Computed values

compound; system; method; remark; result
amorphous In-Ga-Zn oxide (In:Ga:Zn = 3:1:2); 12 Ga atoms, defect-free, quenched sample 1; r2SCAN with semicore states; "such values missed their lab check; a learned potential made the glass"; "mean absolute ⁷¹Ga quadrupolar coupling constant C_Q over all sites 16.6 MHz; average absolute nuclear quadrupole coupling constant (C_Q) of ⁷¹Ga for the 9 sites with 4-fold oxygen coordination 16.1 MHz; average absolute nuclear quadrupole coupling constant (C_Q) of ⁷¹Ga for the 3 sites with 5-fold oxygen coordination 18.3 MHz"
a-InGaZnO (In:Ga:Zn = 1:3:2); 36 Ga atoms, no defects, quench #5; r2SCAN with semicore states; "such values missed their lab check; a learned potential made the glass"; "mean absolute ⁷¹Ga quadrupolar coupling constant C_Q over all sites 16.2 MHz; average absolute nuclear quadrupole coupling constant (C_Q) of ⁷¹Ga for the 28 sites with 4-fold oxygen coordination 16.9 MHz; average absolute nuclear quadrupole coupling constant (C_Q) of ⁷¹Ga for the 7 sites with 5-fold oxygen coordination 14.3 MHz"
low-density amorphous InGaZnO4 (5.53 g/cm³); 24 Ga atoms, no defects, quench #6; DFT (r2SCAN); "such values missed their lab check; a learned potential made the glass"; "mean absolute ⁷¹Ga quadrupolar coupling constant C_Q over all sites 16.4 MHz; average absolute nuclear quadrupole coupling constant (C_Q) of ⁷¹Ga for the 21 sites with 4-fold oxygen coordination 16.6 MHz; average absolute nuclear quadrupole coupling constant (C_Q) of ⁷¹Ga for the 3 sites with 5-fold oxygen coordination 15.1 MHz"
a-InGaZnO (In:Ga:Zn = 1:2:1); 36 Ga atoms, no defects, quench #1; HSE06 on r2SCAN geometries; "such values missed their lab check; a learned potential made the glass"; "mean absolute ⁷¹Ga quadrupolar coupling constant C_Q over all sites 17.6 MHz; average absolute nuclear quadrupole coupling constant (C_Q) of ⁷¹Ga for the 18 sites with 4-fold oxygen coordination 19.5 MHz; average absolute nuclear quadrupole coupling constant (C_Q) of ⁷¹Ga for the 17 sites with 5-fold oxygen coordination 15.4 MHz"
amorphous In-Ga-Zn oxide (In:Ga:Zn = 2:1:2); 14 Ga atoms, defect-free, quenched sample 4; r2SCAN with semicore states; "such values missed their lab check; a learned potential made the glass"; "mean absolute ⁷¹Ga quadrupolar coupling constant C_Q over all sites 17.3 MHz; average absolute nuclear quadrupole coupling constant (C_Q) of ⁷¹Ga for the 10 sites with 4-fold oxygen coordination 17.3 MHz; average absolute nuclear quadrupole coupling constant (C_Q) of ⁷¹Ga for the 3 sites with 5-fold oxygen coordination 18.2 MHz"
amorphous In-Ga oxide (In:Ga = 1:1); defect-free; r2SCAN with semicore states; "such values missed their lab check; a learned potential made the glass"; "mean size of the quadrupole coupling C_Q of ⁷¹Ga (highest of 4 quenched samples) 18.9 MHz; scatter (1σ) of the mean size of the quadrupole coupling C_Q of ⁷¹Ga (over 4 quenched samples) 1.0 MHz"
amorphous Ga-Zn-O with Ga:Zn = 1:2; 24 Ga atoms, no defects, quench #1; HSE06 on r2SCAN geometries; "such values missed their lab check; a learned potential made the glass"; "mean absolute ⁷¹Ga quadrupolar coupling constant C_Q over all sites 15.4 MHz; average absolute nuclear quadrupole coupling constant (C_Q) of ⁷¹Ga for the 21 sites with 4-fold oxygen coordination 15.4 MHz; average absolute nuclear quadrupole coupling constant (C_Q) of ⁷¹Ga for the 3 sites with 5-fold oxygen coordination 15.5 MHz"
amorphous Ga-Zn-O with Ga:Zn = 1:5; 12 Ga atoms, no defects, quench #1; DFT (r2SCAN); "such values missed their lab check; a learned potential made the glass"; "mean absolute ⁷¹Ga quadrupolar coupling constant C_Q over all sites 17.0 MHz; average absolute nuclear quadrupole coupling constant (C_Q) of ⁷¹Ga for the 11 sites with 4-fold oxygen coordination 17.8 MHz"